DFT results

rhombohedral Mo2SSeTe2 (R3m, #160), biaxially strained by +1.2% in the (0001) plane by r2SCAN+rVV10 → lowest zone-centre optic mode frequency (negative when imaginary) 26.31 cm⁻¹
orthorhombic SnGeO4 (P2_12_12, #18) by r²SCAN → lowest zone-centre optic mode frequency (negative when imaginary) 160.4 cm⁻¹, directionally averaged lattice thermal conductivity κL at 300 K 15.79 W m-1 K-1, isotropic average of the lattice thermal conductivity tensor at 300 K in the absence of isotopic disorder 16.15 W m-1 K-1
Y2TiNbGe2 (P-4m2) by HSE06 → lowest zone-centre optic mode frequency (negative when imaginary) 113.2 cm⁻¹
monoclinic Ga3AlLa4 (Cm, #8), biaxially strained by -2% in the (001) plane by PBEsol → lowest zone-centre optic mode frequency (negative when imaginary) 63.34 cm⁻¹
tetragonal iron palladium (I4_1/amd, #141) by PBEsol → lowest zone-centre optic mode frequency (negative when imaginary) 164.8 cm⁻¹
monoclinic Bi3Al2Ga3Sb2 (C2, #5), +2.4% biaxial (001) strain at constant perpendicular cell length by r²SCAN → lowest zone-centre optic mode frequency (negative when imaginary) 55.33 cm⁻¹
MgSiPAs (I212121) by PET-OMAD-S (machine-learned potential) → lowest zone-centre optic mode frequency (negative when imaginary) 86.39 cm⁻¹
orthorhombic Pb4CGe3 (Amm2, #38) by PET-OMAD-S (machine-learned potential) → lowest zone-centre optic mode frequency (negative when imaginary) 30.36 cm⁻¹
RbCrS2 (R3m), -1% biaxial strain in the (10-10) plane by PBEsol → lowest zone-centre optic mode frequency (negative when imaginary) 90.04 cm⁻¹
orthorhombic VCdCu2S2Se2 (Fmm2, #42), at the lattice parameters of Cu2CdSnS2Se2 by PBEsol → lowest zone-centre optic mode frequency (negative when imaginary) 60.46 cm⁻¹
orthorhombic CuIr2Y2 (Immm, #71), ε_[010] = -4.5%, uniaxial by PBEsol → lowest zone-centre optic mode frequency (negative when imaginary) 82.11 cm⁻¹
NiCuPb2 (P-3m1), on the lattice of NiCuSb2 by PET-OMat-S (machine-learned potential) → lowest zone-centre optic mode frequency (negative when imaginary) 98.73 cm⁻¹